Q: What does DFT (LDA) give for In2Si2O7 (C2/m) (-3% biaxial strain in the (100) plane) (remark: doubtful)?
A: The mh* (harmonic average over directions) is 2.717 m₀.

Q: What does revPBE give for cubic perovskite barium ruthenate (Pm-3m) (uniaxial strain ε = +2% along [111]) (remark: doubtful)?
A: The DOS near EF (about ±0.2 eV) is 0.503 states/eV per atom and the largest atomic spin magnetic moment is 1.166 μ_B.

Q: What does PET-MAD-S 1.6+D3(BJ) (machine-learned potential) give for rhombohedral LaYAl2O6 (R32) (uniaxial strain ε = +3.6% along [11-20]) (remark: doubtful: the cells may differ in a second way, such as a distortion that only some of them made, so their differences needn't come from the stated change)?
A: The elastic strain energy is 10.75 meV atom⁻¹.

Task: estimate the SCAN result for monoclinic Al4PAs3 (Cc) (remark: doubtful).
Answer: me* 0.32 m₀